Computed values

SbNbC2, two-dimensional crystal, +2.4% uniaxial strain in its plane, at right angles to a shortest lattice vector
functional: PBE+SOC
remark: doubtful
ionization potential: 5.7 eV

tetragonal BaSrZr2O6 in P4/mmm, tetragonal, at 12 GPa
functional: LDA
change in volume: -5.839 %

cubic ordered Si0.125Ge0.875 in P-43m, cubic
functional: GFN1-xTB (tight binding)
volume: 24 Å³/atom

Mg3Pt3As4 in P-43m
functional: PET-OMat-S (machine-learned potential)
remark: without LO-TO splitting
highest zone-center phonon: 245 cm-1

monoclinic WMo3S3Te5 in Pm, monoclinic, -1.6% biaxial strain in the (001) plane
functional: rev-vdW-DF2
hole mass (harmonic mean over directions): 1.867 m_e
energy relative to the unstrained cell: 7.085 meV/atom
mean in-plane stress, positive in tension: -3.058 GPa

monoclinic ordered Sn0.25Ge0.75Te in C2/m, monoclinic, +1.6% uniaxial strain along [001], other dimensions held
functional: PBEsol
energy relative to the unstrained cell: 2.033 meV/atom
uniaxial stress, positive in tension: 1.526 GPa

Nb2RuIrO8 in Cmmm, +3% uniaxial strain along [010]
functional: SevenNet-0 (machine-learned potential)
volume: 12 Å³/atom

orthorhombic BaSrTi2O6 in Amm2, orthorhombic
functional: PBE
remark: doubtful
hole mass (harmonic mean over directions): 1.345 m_e

orthorhombic VCl2I2 in Cmmm, orthorhombic, on the lattice of TaCl2I2
functional: rev-vdW-DF2
magnetic moment: 0.2 μB/atom

tetragonal TiZrCN in P4/mmm, tetragonal, +3% uniaxial strain along [100], other dimensions held
functional: r2SCAN
density of states within about 0.2 eV of the Fermi level: 0.327 states/eV per atom
mean Fermi velocity: 6.253 10⁵ m/s
energy relative to the unstrained cell: 13.76 meV/atom
uniaxial stress, positive in tension: 12.85 GPa

trigonal Hg2Cd2S3Se in P3m1, trigonal, -0.5% biaxial strain in the (11-20) plane
functional: r2SCAN
energy relative to the unstrained cell: 0.363 meV/atom
mean in-plane stress, positive in tension: -0.360 GPa

B3 BeS, -2% uniaxial strain along [001]
functional: PBE0@PBE
calculated band gap: 4.6 eV
experiment: unstrained BeS (F-43m): band gap 5.5 eV

rhombohedral Cr2SbCl in R-3m, rhombohedral
functional: PET-OMat-S (machine-learned potential)
elastic constant C44: 8.33 GPa
Poisson's ratio (Hill average): 0.427
longitudinal speed of sound in a polycrystal: 3.319 km/s
transverse speed of sound in a polycrystal: 1.187 km/s
elastic Debye temperature: 144.2 K

cubic TaMo3 in Pm-3n, cubic
functional: PBE
density of states within about 0.2 eV of the Fermi level: 0.865 states/eV per atom

tetragonal ZnGeSn2N4 in I-4, tetragonal, -2.4% biaxial strain in the (001) plane
functional: PBEsol
density of states within about 0.2 eV of the Fermi level: 0.225 states/eV per atom
energy relative to the unstrained cell: 7.153 meV/atom
mean in-plane stress, positive in tension: -3.147 GPa

Ca2OTe in R-3m
functional: PBE
hole mass (harmonic mean over directions): 0.354 m_e